{"formula": "Sr4YSe5", "sg": "I4/m", "case": "S on the Se site (S_Se) (next to 4 Sr and 2 Y), 1/15 substitution", "xc": "rev-vdW-DF2", "substitution energy [eV]": -0.4}
{"formula": "BaCN2", "sg": "R-3c", "case": "Al substituting for C, 1 in 12", "xc": "AM05", "remark": "doubtful: it includes the strain energy of another functional's geometry", "substitution energy [eV]": 3.6}
{"formula": "InGa7P6Sb2", "sg": "Pm", "case": "Ge substituting for Sb (next to 3 Ga and 1 In), 1 in 4", "xc": "r2SCAN+rVV10", "remark": "doubtful", "substitution energy [eV]": 0.4}
{"formula": "Y3NbRu4", "sg": "P4/mmm", "case": "Ni on the Ru site (Ni_Ru) (8-fold site), 1/16 substitution", "xc": "PET-OMat-S (machine-learned potential)", "substitution energy [eV]": -0.3}